{"compound": "the gas-phase dissociative electron attachment e⁻ + SnF2I → SnF2⁻ + I", "method": "ωB97M-V//ωB97X-D3(BJ)", "remark": "not checked against measurements", "thermodynamic threshold energy at 0 K [eV]": -0.62}